{"formula": "the coincidence interface of Cu(001) with TiN(001)", "case": "matched at 13:9 surface cells, rotated by 33.7°, TiN strained by 1.5% and 1.5%", "xc": "r2SCAN", "remark": "an idealized interface", "lowest formation energy of an interfacial Cu vacancy (against bulk Cu) [eV]": 0.30, "lowest formation energy of an interfacial Cu interstitial (against bulk Cu) [eV]": 0.43}
{"formula": "coincidence interface of Cu(111) with Ta-terminated trigonal Ta2N(0001)", "case": "matched at 13:9 surface cells, rotated by 13.9°, Ta2N strained by -1.2% and -1.2%", "xc": "r2SCAN", "remark": "an idealized interface", "lowest formation energy of an interfacial Cu vacancy (against bulk Cu) [eV]": 0.18, "lowest formation energy of an interfacial Cu interstitial (against bulk Cu) [eV]": 2.27}
{"formula": "the coincidence interface of Cu(111) with two sheets of 2H-MoS2", "case": "matched at 19:12 surface cells, rotated by 6.6°, MoS2 strained by -0.2% and -0.2%", "xc": "r2SCAN+rVV10", "remark": "an idealized interface", "lowest formation energy of an interfacial Cu vacancy (against bulk Cu) [eV]": 0.37, "lowest formation energy of an interfacial Cu interstitial (against bulk Cu) [eV]": 1.56}